Computed values

Cd3Hg2Se5 [R3m]; hybrid DFT (HSE06); theoretical Eg 0.58 eV
Mo6Co7 [R-3m], at 3 GPa; N12; theoretical Eg 0.00 eV
MnFe2In [No. 123]; hybrid DFT (HSE06) (remark: doubtful); cell volume per atom 15.9 Å^3/atom
MnCoNi2Al4 [No. 123]; hybrid DFT (HSE06); average DOS within approximately ±0.2 eV of the Fermi level 0.280 states/eV per atom